## triclinic C5H11NO5S (space group P-1)
r2SCAN+rVV10 results
hole mass along an axis tilted 12° from [1−10]: 2.1 m₀
hole mass along an axis tilted 11° from [11−1]: 4.1 m₀
hole mass along an axis tilted 4° from [101]: 16 m₀

## orthorhombic Tl5Gd3 (space group Cmcm)
r²SCAN results
atomic volume: 27.2 Å³ per atom

## monoclinic AgFeY3 (space group P21/m)
r²SCAN results
rigidity modulus: 22.3 GPa
Young's modulus E: 59.2 GPa
Poisson's ratio: 0.33
D_calc: 5.64 g cm⁻³
inverse volume compressibility: 56.5 GPa
universal anisotropy index (5G_V/G_R + K_V/K_R − 6): 0.60

## monoclinic ordered Y3AuTe0.5Se1.5 (space group C2/m)
r2SCAN+rVV10 results
free-carrier plasma frequency: 2.70 eV
RMS Fermi velocity: 4.29 ×10⁵ m/s
ρ_0λ product: 30.7 ×10⁻¹⁶ Ω m²
smallest principal plasma frequency: 2.31 eV
maximum Drude plasma frequency: 3.06 eV
resistivity–mean free path product along the best axis: 24.8 ×10⁻¹⁶ Ω m²

## rhombohedral PtNi2La (space group R-3m)
r²SCAN results
CIELAB lightness L*: 76
CIELAB a*: 3
color parameter b*: 2
colour coordinate C* (CIELAB): 3

## hexagonal AlCr4GeC2 (space group P-6m2)
r²SCAN results
rigidity modulus: 112 GPa
Young's modulus E: 275 GPa
Poisson's ratio: 0.22
D_calc: 6.06 g cm⁻³
inverse volume compressibility: 164 GPa
universal anisotropy index (5G_V/G_R + K_V/K_R − 6): 0.01

## ilmenite-type TiCoO3
r2SCAN+U results
EFG tensor eigenvalue V_zz for Co: 9.23 ×10²¹ V/m²
EFG asymmetry (Co): 0.00
Co quadrupolar coupling magnitude: 93.7 MHz
Co NQR frequency ν_NQR (highest line): 20.1 MHz
EFG tensor eigenvalue V_zz for Ti: 2.84 ×10²¹ V/m²
EFG asymmetry (Ti): 0.00

## triclinic LiC5H3O4N2·H2O (space group P1)
r2SCAN+rVV10 results
effective electron mass along a direction 7° from [010]: 1.1 m₀
electron effective mass along an axis tilted 21 degrees from [101]: 13 m₀
electron effective mass along an axis tilted 7 degrees from [10−1]: 18 m₀

## monoclinic C8H17B10NO (space group P21)
r2SCAN+rVV10 results
calculated VBM–CBM gap: 4.18 eV

## monoclinic WNa3KO5 (space group C2/m)
r²SCAN results
C44: 13.2 GPa
C55: 33.6 GPa
C66: 49.1 GPa
C15: 1.3 GPa
C25: -1.1 GPa
C35: 0.4 GPa

## monoclinic ReAgLi2Cl8 (space group P2/m)
r2SCAN+rVV10 results
net magnetic moment μ: 0.00 Bohr magnetons per atom

## Ti3Ni5 (space group Ibam)
r²SCAN results
imaginary part of the interband dielectric function at 0.5 eV: 59
imaginary part of the interband dielectric function at 0.75 eV: 37
imaginary part of the interband dielectric function at 1 eV: 33
imaginary part of the interband dielectric function at 1.25 eV: 29
imaginary part of the interband dielectric function at 1.5 eV: 25
imaginary part of the interband dielectric function at 2 eV: 27

## orthorhombic Ni4Co2Sr3P6 (space group Immm)
r²SCAN results
N_4d(E_F) of Sr in states/(eV·Sr atom): 0.35
N_3d(E_F) of Co in states/(eV·Co atom): 0.93
N_3d(E_F) of Ni in states/(eV·Ni atom): 0.68
N_3p(E_F) of P in states/(eV·P atom): 0.44

## tetragonal Pt5NiMg4 (space group P4/mmm)
r²SCAN results
average Bader volume per Mg atom: 5.1 Å³
average Bader volume per Ni atom: 9.9 Å³
average Bader volume per Pt atom: 23.9 Å³

## Pt2P (space group Cmc21)
r²SCAN results
atomic volume: 15.4 Å³ per atom

## monoclinic C14H18BrNOS (space group P21)
r2SCAN+rVV10 shifted to the HSE06 gap results
refractive index n (λ → ∞): 1.73
ε_∞: 3.00
index of refraction at 589 nm: 1.77
long-wavelength Δn: 0.189
birefringence at 589 nm: 0.213
constringence: 29